When the band of the antisymmetric Ge-H stretch of GeH3 bonded to Ge (2 modes per cell) at the reacting site after the step Ge2H6(g) → Ge2H5* + H* (at the two atoms of one dimer (bare Si and bare Si)) on otherwise H-passivated Si(001)-(2×1) surface (2.4 nm² cell) is calculated with DFT (PBEsol) (remark: not checked against measurements; the product may have lower forms; rough, from few k-points), the infrared intensity per cell, sum of the two in-plane polarizations is 190 km/mol. When one impact of a neutral 50 eV Ar atom on α-quartz SiO2(0001), bare and closed by Si–O–Si bridges (incident along the normal, on a line that passes 1.66 Å from O at the top and 1.59 Å from O 0.2 Å below the top, slab at 0 K) is calculated with r2SCAN molecular dynamics (remark: one trajectory, not a mean), the Ar projectile depth at deepest penetration (from the topmost host atom, positive downward) is 4.46 Å, the smallest projectile–O internuclear distance during the collision is 1.64 Å and the smallest projectile–Si internuclear distance during the collision is 1.70 Å. When a Zn atom (with a share of the trapped electrons; neighbours O at 1.93 and 1.97 Å; nearest metal Zn at 2.37 Å; 1.53 Å from the defect) at an O vacancy with one H 3.2 Å away (charge -1; as H on metal; the missing O was bonded to 4 Zn; the metals nearest to the vacant site are Zn at 1.5 Å, Zn at 1.6 Å, Zn at 2.0 Å, Zn at 2.7 Å and Zn at 3.2 Å) in amorphous In-Zn-O with In:Zn = 1:3 is calculated with DFT (r2SCAN) (remark: not checked against measurements; a learned potential made the glass; it may ionize in a larger cell; metals trap two of the electrons, and in HSE06 such forms are almost never as stable as charge +1; without the cell's charged background, about 0.2 eV higher per unit of positive charge; with the core hole its sign may differ), the Zn 1s BE shift (initial state only) vs. mean Zn BE of the defect-free film is 0.93 eV and the Zn 1s binding energy shift in the initial-state approximation, relative to the same atom without the defect is 0.64 eV. When the gas-phase dissociative electron attachment e⁻ + S(NEt2)2 → S(NEt2)⁻ + NEt2 is calculated with ωB97M-V//ωB97X-D3(BJ) (remark: not checked against measurements), the reaction threshold energy from thermochemistry at 0 K is 0.75 eV. We ran r2SCAN-D4/SMD//B3LYP-D4 on the aqueous cleavage of the Si-N bond of SiF2-NH in the ring SiF2NH(SiH2NH)3 (a cluster model of silicon nitride) by HF (3 further explicit waters, etchant at 1 mol/L, associative path) (remark: this method missed its lab check) and found that its relative Gibbs energy of the pre-reactive complex (25 °C, separated reactants as zero) is 22.4 kJ mol⁻¹, its activation free energy ΔG‡ from the isolated reactants to TS1 at 25 °C (H transfer with formation of the Si-F bond) is 30.6 kJ mol⁻¹, its ΔG of the first intermediate (adduct) vs. separated reactants at 25 °C is -5.1 kJ mol⁻¹, its ΔG(separated reactants → TS2) at 25 °C (H transfer) is 0.4 kJ mol⁻¹, its G(INT2, adduct) − G(separated reactants) at 25 °C is -13.7 kJ mol⁻¹ and its relative Gibbs energy of the third transition state (Si-O bond formation, 25 °C, separated reactants = 0) is 14.3 kJ mol⁻¹. We ran r2SCAN-D4/SMD//B3LYP-D4 on Si–Si bond oxidation by ClO⁻ in water at a SiH(OH)-Si edge site of the H-capped Si10 cage cluster modeling Si(100) (3 further explicit waters, etchant at 1 mol/L, multistep oxidation) (remark: this method missed its lab check) and found that its relative Gibbs energy of the pre-reactive complex (25 °C, separated reactants as zero) is 8.4 kJ mol⁻¹, its Gibbs energy of activation Δ‡G for TS1 measured from the isolated reactants (formation of the Si-O bond, 25 °C) is 34.3 kJ mol⁻¹, its ΔG of the adduct intermediate with respect to the separate reactants at 25 °C is 23.9 kJ mol⁻¹, its Gibbs energy of the second transition state relative to the separated reactants (Si-O forms, Si-Si breaks and O-Cl breaks, 25 °C) is 20.0 kJ/mol and its ΔG of the product complex vs. separated reactants (25 °C) is -454.6 kJ mol⁻¹. We ran r2SCAN on HSE06 geometries on the (Mn_Ga–V_N) defect complex in alpha-GaN (charge +3, spin 2, about Cs symmetry, nucleus: Mn with 3 N at 1.88 to 1.91 Å, part of the defect and with the most spin) (remark: not checked against measurements) and found that its CQ(⁵⁵Mn) is -109 MHz. When the recoil ejection of InF from the surface of initially bare amorphous InGaZnO4, then modified (added HF: 3.4 per nm²) (kick along the outward normal to the group InF as a whole, which has 4 In-O bonds to the surface and whose In lies 1.92 Å below the highest atom, 1.16 nm² cell at 0 K, one trajectory after a recoil of 13.99 eV, the departing fragment being the kicked atoms with any ligands that hung on them, less any that have broken away) is calculated with r2SCAN molecular dynamics (remark: a learned potential made the glass), the restoring force acting on the outgoing fragment, t = 119.8 fs is 2.51 eV/Å, the restoring force acting on the outgoing fragment, t = 157.3 fs is -1.24 eV/Å and the restoring force acting on the outgoing fragment, t = 196.3 fs is 0.89 eV/Å.